First-principles data

Formula & Space group & Case & Functional & Remark & Result \\
\hline
baddeleyite (zirconia) & - & La-for-Zr substitution complexed with a Si-for-Zr substitution, charge 0, spin 1/2, about C1 symmetry, nucleus: Zr with 7 O at 2.06 to 2.28 Å, 2.19 Å from the atom with the most spin & PBEsol on HSE06 geometries & a lower, rearranged state exists & quadrupole interaction constant eQV_zz/h for zirconium-91 10.3 MHz; Voronoi spin population of the atom 0.000 electrons \\
gallium nitride & - & Mn-for-Ga substitution complexed with a Sn-for-Ga substitution, charge 0, spin 5/2, about C1 symmetry, nucleus: Ga with 4 N at 1.90 to 1.96 Å, 3.14 Å from the atom with the most spin & PBEsol on HSE06 geometries & - & nuclear quadrupole coupling constant (NQCC) of gallium-69 -10.7 MHz; Voronoi spin population of the atom 0.015 electrons \\
4H-silicon carbide & - & S-for-C substitution complexed with a C interstitial, on the hexagonal site of C, net spin 0 μB at charge +2 and 1 μB at charge +1 & r²SCAN & it has rearranged away from the named sites; the pair isn't bound at some charges & generalized coordinate change ΔQ, charge states +2/+1 3.48 amu^½ Å; maximum displacement of any atom between the q = +2 and q = +1 geometries 0.42 Å \\
Ge(100)-(2×1):H with one H per dimer atom & - & etch step (*Ge)2(*GeH)Ge(NH2) + HCl(g) → (*Ge)2GeCl(NH2) + *GeH2 (HCl breaking the Ge-Ge dimer bond), 1.28 nm² cell & r²SCAN+rVV10 & this method missed its lab check on barriers; a higher saddle may lie on the way & TS energy relative to isolated reactants 0.78 eV; E$_a$,rev 1.49 eV \\
ideal, defect-free fcc Cu & - & pulled normal to (320) at 0 K with the lateral lattice held and no shear, in its smallest cell, which allows no slip, tension positive & GGA-PBEsol & - & σ$_n$ at ε = 36% 23.1 GPa; σ$_n$ at ε = 36.75% 23.1 GPa; σ$_n$ at ε = 37.5% 23.1 GPa; σ$_n$ at ε = 39% 23.1 GPa; σ$_n$ at ε = 42% 23.0 GPa; σ$_n$ at ε = 45% 22.9 GPa \\
gaseous VCl3(NEt2)⁻ & - & triplet, anion of: trichloro(diethylamido)vanadium & ωB97M-V//ωB97X-D3(BJ) & the singlet is spin-contaminated, so the true gap is probably about twice this & singlet–triplet electronic energy gap (E$_S$ − E$_T$) 0.52 eV \\
silicon & - & Ge on a lattice site complexed with Se on a lattice site, net spin 1 μB at charge +1 and 0 μB at charge 0 & HISS & such values missed their lab check & vertical emission energy for radiative capture of an electron by the defect in charge state +1 0.20 eV; Franck-Condon photoionization energy for electron release from charge 0 0.24 eV; vertical photoluminescence energy for hole capture at charge 0 1.18 eV; E$_{abs}$ for hole photoemission to the valence band from q = +1 (vertical) 1.22 eV \\
(0001)-oriented β-Si$_3$N$_4$ with 6.0 NH$_2$ and 6.0 NH surface species per nm² & - & band of the N-H stretch of NH bonded to Hf and Si (one mode per cell) at the reacting site after the step N-H* + N-Hf(NH2)3* → (N)2Hf(NH2)2* + NH3 (earlier: HfCl4 binds at N-H and loses Cl as HCl, then NH3 replaces the grafted group's Cl with NH2, releasing HCl (three times)), 1.5 nm² cell & r²SCAN+rVV10 & the product may have lower forms & mean bond distance of the stretching bonds 1.020 Å; Cartesian force constant of the bonded pair projected onto the bond axis 39.5 eV/Å² \\
InGaZnO4 & P2/m & Hf on In's site next to interstitial F, with its cations ordered, on the In site with 6 O neighbours at a mean 2.19 Å, net spin 0 μB at charge +2 and 1 μB at charge +1 & HSE & the same atoms are lower as another defect; such values missed their lab check & ħω_eff, charge state q = +2, along the +2/+1 configuration coordinate 46 meV; ħω_eff, charge state q = +1, along the +2/+1 configuration coordinate 33 meV \\
CH3O adsorbed on Mo(110) precovered with 2.3 acac per nm² & - & 1.75 nm² cell, acac: acetylacetonate & r²SCAN+rVV10//rev-vdW-DF2 & the same calculation in rev-vdW-DF2 missed its lab check on clean surfaces; the layer has a lower arrangement that the search missed; the clean surface's cell may differ in width & change in adsorption energy relative to the clean surface (positive = weaker binding) 0.09 eV \\
bare Al(111) & - & ordered monolayer of the thiol C2H6S (R-SH → RS* + ½ H2, R = ethyl), 3.63 molecules per nm², 1 per cell & rev-vdW-DF2 & not checked against measurements; a thicker slab binds a little more weakly & ΔE$_{rxn}$ per molecule (vs uncoated surface + gas, negative if favourable) -1.30 eV; energy change per unit area on reaction of the gas with the uncoated surface (negative if energy is released) -4.7 eV/nm² \\
indium nitride & - & K-for-In substitution & r²SCAN & the spin is unsure; a lower state may be missing & number of unpaired electrons in the +3 charge state 1 \\
Au adsorbed on free-standing single-layer TiS$_3$ & - & - & r²SCAN+rVV10 & - & charge state with the lowest formation energy at midgap E$_F$ 1 e \\
fluorinated monoclinic HfO$_2$(001) surface with 7.6 bridging F atoms per nm² & - & C atom (bonded to 2 H and C) of intact adsorbed C2H4, coverage 0.95 per nm² & PBEsol ΔSCF on r²SCAN+rVV10 geometries & not checked against measurements; one of several forms of this termination; the surface is metastable, as it has a lower form & C 1s core-level shift (CLS) from the line of C with bonds to 2 H and to C in gas-phase C$_2$H$_4$ -0.23 eV \\
polar orthorhombic Hf$_{0.5}$Zr$_{0.5}$O$_2$ (space group 29) with a cation-site Ce fraction of 6.25% & - & (001) film at +3% biaxial strain, one quasi-random Hf15Zr15Ce2O64 cell, uniform polarization reversal through the tetragonal structure & HSE06 on r²SCAN+rVV10 geometries & the tetragonal structure is no minimum here, so the path may pass by others & calculated band gap (at the transition state) 3.87 eV \\
gaseous MoCpBr2 & - & name: dibromo(cyclopentadienyl)molybdenum & binary-encounter-Bethe (BEB) theory on G0W0 levels//ωB97X-D3(BJ) & not checked against measurements & electron collisional ionisation rate coefficient in a Maxwellian plasma with kT_e = 2 eV 1.4e-15 m³/s; electron collisional ionisation rate coefficient in a Maxwellian plasma with kT_e = 3 eV 9e-15 m³/s; electron collisional ionisation rate coefficient in a Maxwellian plasma with kT_e = 5 eV 4.9e-14 m³/s; electron collisional ionisation rate coefficient in a Maxwellian plasma with kT_e = 10 eV 2.2e-13 m³/s \\
bare β-Ga2O3(010) & - & ordered monolayer of the amine C4H11N (R-NH2 → RNH2*, R = butyl), 4.37 molecules per nm², 3 per cell & optB88-vdW on rev-vdW-DF2 geometries & not checked against measurements; the uncoated surface has a lower, rebuilt form; includes a rearrangement of the surface & ΔE$_{rxn}$ per molecule (vs uncoated surface + gas, negative if favourable) -2.05 eV \\
added O atom at a regular Si-Si bond near the SiO$_2$/Si(001) interface & - & 0.2 Å into the amorphous SiO2 from interface 2 & r²SCAN & one site in one model; one charge is only metastable; the same calculation in HSE06 missed its lab check & ε(0/-2) − E$_{VBM}$, Si 2.38 eV \\
ditungsten carbide & P-31m & Pt-for-C substitution, the lowest of the inequivalent sites, rich limits set by the pure elements or spontaneous vacancies, ignoring other compounds & optB86b-vdW on r²SCAN geometries & not checked against measurements & solution energy of Pt under W-rich conditions, relative to bulk Pt 4.54 eV; solution energy of Pt under C-rich conditions, relative to bulk Pt 4.69 eV \\
rhombohedral LaAlO3 & R-3c & Hf on Al's site, with the pure elements as reservoirs & r²SCAN with HSE06 band edges & not checked against measurements & formation energy ΔE$_f$ with the Fermi level at the center of the bandgap -0.63 eV; ground-state defect charge for E$_F$ − E$_V$ = E$_g$/2 1 e \\
niobium & - & Re on a lattice site & r²SCAN & the same calculation in PBEsol missed its lab check & trace of the relaxation volume tensor -4.3 Å^3; strain derivative of the formation energy under tensile biaxial strain in the (110) plane 22 meV/%; dE_f/dε (uniaxial stress ∥ [100], tensile ε > 0) 14 meV/% \\
amorphous GaF3 & - & ligand transfer F* + Hacac → acac* + HF, which hands acac to a top Ga atom (originally bonded to 5 F), 1.39 nm² cell & HSE06-D3(BJ)//r²SCAN+rVV10 & not checked against measurements; one site of one small amorphous model; other bonds change too; the product has a lower form & ΔE (separated reactants → separated products) 0.11 eV; desorption energy (E$_{des}$) of the gas-phase product 1.15 eV \\
amorphous mixed oxide of indium, gallium and zinc in the atomic proportions 2:3:1 & - & O atom (bonded to 2 In, 1 Ga and 1 Zn at 1.89 to 2.33 Å), defect-free, quenched sample 3 & LAK on r²SCAN geometries & such values missed their lab check; a learned potential made the glass & ¹⁷O C_Q 2.96 MHz \\
SnF$_4$(001) facet & - & reaction Sn* + 4 F* + 3 H2(g) → Sn vacancy + SnH3F(g) + 3 HF(g) at a top Sn atom (originally bonded to 6 F), 1.65 nm² cell & rev-vdW-DF2//r²SCAN+rVV10 & r2SCAN+rVV10 missed its lab check on which materials etch & overall ΔE per removed atom 4.23 eV \\